crystal	space group	case	functional	remark	result
WGeSi	#8	-	LDA	-	DOS within ~0.4 eV of E<sub>F</sub> 0.192 states/eV per atom
MoGe	P213	-	PBE	-	DOS within ~0.4 eV of E<sub>F</sub> 0.721 states/eV per atom; maximum phonon frequency at Γ (simulation cell) 296.2 1/cm
HfZr2Ta3N6	Pmm2	-0.5% biaxial strain in the (010) plane	PBEsol	-	DOS within ~0.4 eV of E<sub>F</sub> 0.359 states/eV per atom
WRe3O12	Pmm2	-	revPBE	doubtful	DOS within ~0.4 eV of E<sub>F</sub> 0.349 states/eV per atom
Y<sub>2</sub>CuGa<sub>8</sub>	#123	+1% uniaxial deformation along [100]	PBE	-	DOS within ~0.4 eV of E<sub>F</sub> 0.386 states/eV per atom; total energy per atom referenced to zero strain 0.383 meV per atom; uniaxial tensile stress (negative in compression) 0.812 GPa
In<sub>2</sub>Ga<sub>3</sub>AuBi<sub>6</sub>	#156	using the In<sub>2</sub>Ga<sub>3</sub>AuSb<sub>6</sub> cell parameters	LDA	-	DOS within ~0.4 eV of E<sub>F</sub> 0.265 states/eV per atom
CoWP	#62	+1% uniaxial deformation along [010]	LAK	-	DOS within ~0.4 eV of E<sub>F</sub> 0.518 states/eV per atom
MnFePtNi5	Immm	-	AM05	-	DOS within ~0.4 eV of E<sub>F</sub> 0.869 states/eV per atom; degree of spin polarisation around E<sub>F</sub> -15.63 %; maximum site-projected spin moment 3.128 Bohr magnetons
W3Mo5N8	C2/m	-	PW91	doubtful: the cells may differ in a second way, such as a distortion that only some of them made, so their differences needn't come from the stated change	DOS within ~0.4 eV of E<sub>F</sub> 0.445 states/eV per atom
NbW<sub>2</sub>O<sub>8</sub>	#65	-	PBE	-	DOS within ~0.4 eV of E<sub>F</sub> 0.148 states/eV per atom
WMo<sub>3</sub>C<sub>4</sub>	#194	-	AM05	-	DOS within ~0.4 eV of E<sub>F</sub> 0.342 states/eV per atom
MoSeO<sub>6</sub>	#31	-	rev-vdW-DF2	doubtful	DOS within ~0.4 eV of E<sub>F</sub> 0.180 states/eV per atom
Ta5P6	P63/mcm	-	PBE	-	DOS within ~0.4 eV of E<sub>F</sub> 0.394 states/eV per atom
TaNbC<sub>2</sub>	#8	+1% strain along [001], no Poisson relaxation	r2SCAN	-	DOS within ~0.4 eV of E<sub>F</sub> 0.323 states/eV per atom
SnSi<sub>5</sub>C<sub>2</sub>Ge<sub>4</sub>	#8	+2.4% uniaxial deformation along [100]	LDA	-	DOS within ~0.4 eV of E<sub>F</sub> 0.068 states/eV per atom; total energy per atom referenced to zero strain 4.652 meV per atom; uniaxial tensile stress (negative in compression) 3.534 GPa
TiNb<sub>3</sub>Rh<sub>6</sub>Al<sub>2</sub>	#164	-	PBEsol	-	DOS within ~0.4 eV of E<sub>F</sub> 0.799 states/eV per atom